a-In–Ga–Zn–O with cation ratio In:Ga:Zn = 2:1:1, Ga atom (bonded to 4 O at 1.81 to 1.88 Å), undefected host, quenched structure no. 6; HSE06 on r2SCAN geometries (remark: such values missed their lab check; a learned potential made the glass); quadrupole interaction constant C_Q of the ⁷¹Ga nucleus: 12.2 MHz